At the r²SCAN level, Cd$_3$AgCa$_2$As$_4$ (space group P$\bar{3}$m1) shows a calculated density of 5.78 g/cm³, an energy relative to competing phases of 43 meV atom⁻¹, a cohesive energy of the solid of 2.82 eV/atom and a Fermi-level density of states of 0.28 per eV per atom.